Simulation summary

DFT-r2SCAN gives Gd3AlVS7 in P6_3 (at a temperature of 300 K) a frequency below which heat is carried (50%) of 36 cm-1 and a frequency below which heat is carried (90%) of 118 cm-1.
DFT-r2SCAN predicts that Cd2Os(CN)6 in P-31m (at 300 K) has a frequency below which heat is carried (50%) of 35 cm-1 and a frequency below which heat is carried (90%) of 89 cm-1.